- alpha-cristobalite SiO2 (101) surface carrying 4.9 × 10¹⁴ single silanols/cm², band of the Si-O stretch of O bonded to Hf and Si (mixed with the Hf-O stretch of O bonded to Hf and Si; one mode per cell) at the reacting site before the step O-HfCl3* + NH3 → O-HfCl2(NH2)* + HCl (earlier: HfCl4 binds at O-H and loses Cl as HCl), cell area 1.6 nm²: DFT-PBEsol (remark: not checked against measurements; rough, from few k-points) infrared intensity (per cell, summed over both in-plane directions) 240 km/mol
- Si(111) with 100% of its topmost atoms present as Si–H (one H each), band of the C-H stretch of CH2 bonded to C and N (the lower in wavenumber of 2 such; 3 modes per cell) at the reacting site after the step Si-H* + Hf(NEtMe)4 → Si-Hf(NEtMe)3* + HNEtMe, cell area 1.2 nm²: rev-vdW-DF2 (remark: not checked against measurements; the product may have lower forms) infrared intensity (per cell, field normal to the surface) 140 km/mol
- β-Si3N4(0001) surface terminated with 6.0 NH2 and 6.0 NH per nm², band of the antisymmetric N-C stretch of CH3 bonded to N (mixed with the rock of CH3 bonded to N; one mode per cell) at the reacting site after the step N-H* + HfCp(NMe2)3 → N-Hf(C5H5)(NMe2)2* + HNMe2, cell area 1.5 nm²: DFT-PBEsol (remark: not checked against measurements; the product may have lower forms) infrared intensity (per cell, field normal to the surface) 22 km/mol
- hydroxylated α-Al2O3(0001) (15.3 bridging OH/nm²), band of the Al-O stretch of OH bonded to two Al (2 modes per cell) at the reacting site before the step O-H* + O-MoF5* → (O)2MoF4* + HF (earlier: MoF6 binds at O-H and loses F as HF), cell area 1.4 nm²: r2SCAN+rVV10 (remark: not checked against measurements; less sure, as it couples to atoms that were held) infrared intensity (per cell, field normal to the surface) 15 km/mol